Simulation summary

HSE06 ΔSCF on r2SCAN geometries predicts that interstitial W in zinc-blende GaAs [F-43m] (charge 0, atom: As with 4 Ga at 2.44 to 2.50 Å and 1 W at 2.85 Å, 2.9 Å from the defect) (remark: such values missed their lab check; one k-point can split like atoms by about 0.3 eV) has an As 3d core-electron binding energy shift (ΔCEBE) relative to the pristine lattice of -0.08 eV. r2SCAN ΔSCF on HSE06 geometries predicts that an As atom (bonded to 2 Ga at 2.48 to 2.50 Å and 2 In at 2.62 to 2.63 Å; 9.7 Å into the In0.5Ga0.5As from the interface) in a stack of Al2O3-covered, arsenic-terminated In0.5Ga0.5As(001) (remark: atoms' shifts narrowly missed their lab check; one small model of the interface; the alloy is an ordered stand-in) has a ΔBE(As 3d) vs. the In0.5Ga0.5As interior mean of 0.01 eV.